Ba2InBiO6 (P4/mmm), P4/mmm chemical order, 33% hetero-pairs by PBEsol -> energy relative to the Fm-3m ordering 25.24 meV per atom
TiMo2Se6 (P3m1) by r2SCAN+D3(BJ) -> atomic volume 20.8 Å³/atom